Calculated properties

r²SCAN-D4//ωB97X-D3(BJ) gives the gas-phase ion-pair formation e⁻ + MgCp(CF3) → MgCp⁺ + CF3⁻ + e⁻ (remark: not checked against measurements) a 0 K thermochemical limit for the reaction of 7.81 eV.
optB88-vdW//rev-vdW-DF2 predicts that the reaction cyclo[CCHCHCHCH]* → CHCHCHCHC* on Si-terminated Mo5Si3(110) (remark: not checked against measurements) has a Δ_rE for separately adsorbed species of 0.02 eV.
HSE06 gives an O vacancy near the interface of Al2O3 on 4H-SiC(0001) (3.4 Å into the amorphous Al2O3 from interface 1, the Si face, (0001), of 4H-SiC against Al2O3, total charge +1, reaction: H in the O vacancy → the vacancy + H on a nearby anion) (remark: one path at one site in one model; may include a change elsewhere in the stack; more than one step, with one saddle converged; the products have a lower arrangement; not checked against measurements) a barrier height for the reverse reaction of 1.37 eV.
ωB97M-V/SMD//B3LYP-D4 predicts that the aqueous cleavage of the Si-H bond in SiH(NH2)2-H (cluster model of H-rich nitride or polysilazane) by OH⁻ (explicit solvation by 3 further H2O, 1 mol dm⁻³ etchant, by an associative mechanism) (remark: this method missed its lab check) has a G_rel of the product complex (25 °C, reference: infinitely separated reactants) of -72.7 kJ/mol.
RPBE//rev-vdW-DF2 predicts that Si3H8* → SiH3SiHSiH3* + H* on Co/Si-terminated CoSi(100) with 2.6 acac per nm² (1.56 nm² cell, acac: acetylacetonate) has a transition-state energy relative to the separately adsorbed products of 0.31 eV and a transition-state energy referenced to the vapour-phase reactant of -0.03 eV.
r²SCAN+rVV10 predicts that the reaction Ga-O + NH3 → Ga-NH2 + H-O of one molecule with one Ga-O bond in amorphous InGaZnO4 (at one 1.85 Å bond picked for a low product, with the attacked Ga bonded to 5 O, and the leaving O to 1 Ga and 2 In at angles of 97° and 150° to the bond, in the product) (remark: a learned potential made the glass; other bonds change too; the attacked bond doesn't fully break) has a Bader charge on the attacked Ga atom of 1.93 e, a Bader charge on the leaving O atom of -1.30 e, a Bader charge of the nitrogen from the molecule of -1.42 e and a Bader charge q(H) of the transferred atom of 0.60 e.
harmonic transition-state theory on rev-vdW-DF2 gives SiClI_ad → SiCl_ad + I_ad on the (010) facet of ScSi terminated by both Sc and Si (axis lengths c < a < b) (remark: this method missed its lab check on barriers; a bond is so stretched that an adsorbate may be little more than its pieces) a common logarithm of the rate constant of the back reaction in s⁻¹ per site, at 300 °C and unit coverages of -2.3.
rev-vdW-DF2 gives single-layer ZrSe2 capped with an oppositely oriented CdCl2 monolayer in the AbC AcB arrangement (anion positions in capital letters, lowest plane first, strained to remove the lattice mismatch) (remark: not checked against measurements) a change in electrostatic potential from the bottom vacuum to the top vacuum of 64.9 mV, an ω_shear (rigid layers) of 15.8 1/cm and an ω_LBM (rigid layers) of 31.5 1/cm.
transition-state theory with Eckart tunneling on CCSD(T)//ωB97X-D3(BJ) gives the AlH(CH2)(CH3) + CHF3 abstraction channel of the gas-phase AlH(CH3)2 + CF3 reaction (remark: this method's rates of abstraction were about tenfold off measurements) a log10(k_∞/cm³ molecule⁻¹ s⁻¹) at 100 °C of -18.5, a log10(k_∞/cm³ molecule⁻¹ s⁻¹) at 200 °C of -17.7, a log10(k_∞/cm³ molecule⁻¹ s⁻¹) at 300 °C of -17.1 and a log10(k_∞/cm³ molecule⁻¹ s⁻¹) at 400 °C of -16.6.
HSE06 gives C substituting for N next to C substituting for B (C_N–C_B) in h-BN (P6_3/mmc, no. 194) (at the measured lattice, charge -1, spin 1/2, about C2v symmetry, nucleus: B with 3 N at 1.42 to 1.45 Å, 4.35 Å from the atom with the most spin, mean of 2 alike) a ¹¹B quadrupolar coupling constant C_Q of 3.61 MHz, a quadrupole asymmetry parameter of 0.13, a spin-up minus spin-down electron count in the atom's Voronoi cell of 0.018 electrons and a p-projected spin magnetization within the atom's PAW sphere of 0.010 electrons.
r²SCAN+rVV10 predicts that Sc-doped m-HfO2 (P21/c), 6.25 cat% Sc, with 1.56% compensating O vacancies (epitaxially strained to the (001) plane of the polar phase at +1% biaxial strain, in its own lowest-energy orientation, single Hf30Sc2O63 SQS) (remark: not checked against measurements) has an energy relative to the polar o-phase (Pca2_1) film of -43.2 meV per formula unit.
HSE06 gives interstitial K diffusion in α-quartz GeO2 (path: the lowest for long-range travel along one line, charge +1) (remark: not checked against measurements) a lowest eigenvalue of the saddle-point elastic dipole tensor relative to the orientation-averaged ground state (positive for lattice expansion) of -5.0 eV, a ΔP_2 (ΔP_1 ≤ ΔP_2 ≤ ΔP_3), principal values of the saddle-point elastic dipole minus the orientation-averaged ground-state dipole, positive = expansive of 0.7 eV and a max. principal value of the migration dipole tensor, transition state minus orientational average of the ground state (> 0 for expansion) of 5.6 eV.
RPBE on r²SCAN geometries predicts that Ga diffusion by exchange with a vacancy in C1 W1 (P-6m2, no. 187) (C-substitutional, in a pair with V_C, rich limits at Δμ_i = 0 or zero vacancy formation energy, whichever is reached first, without other compounds) (remark: the same calculation in r2SCAN missed its lab check; diffusion in real samples may be far faster) has an activation energy of diffusion with equilibrium vacancies, W-rich of 4.75 eV and an activation energy of diffusion with equilibrium vacancies, C-rich of 5.16 eV.
HSE06 ΔSCF on r²SCAN+rVV10 geometries gives an O atom (bonded to C, and to Al of the surface; O-C 1.19 Å, O-surface Al 1.97 Å) of intact adsorbed CoCp(CO)2 on bare AlN(10-10) surface (adsorbate coverage of 1.08 per nm²) (remark: its lab check passed, but had no case like this) an O 1s binding energy (referenced to the vacuum level of the adsorbate-free surface, calibrated to one measured line) of 538.54 eV.
ωB97M-V//ωB97X-D3(BJ) gives a ligand-transfer intermediate in the gas-phase reaction Ti(CH3)Cl3 + AlH(CH3)2 → TiH(CH3)Cl2 + Al(CH3)2Cl (singlet state, old and new bonds both present) (remark: not checked against measurements) an enthalpy at 298 K with respect to the infinitely separated reactants of -87.5 kJ/mol.
DD-r²SCAN predicts that Y substituting for Hf next to Ta substituting for Hf (Y_Hf–Ta_Hf) in Hf1 O4 Zr1 (Pc, no. 7) (chemically ordered alloy, most stable configuration at every charge state) (remark: its two charges lie on unlike sites or axes; not checked against measurements) has an acceptor ionization energy (0/−1) of 5.21 eV, a pressure coefficient of the (0/-1) transition level relative to the valence band maximum of 13 meV/GPa and a pressure derivative of the (0/-1) level depth below the conduction-band minimum of 0 meV/GPa.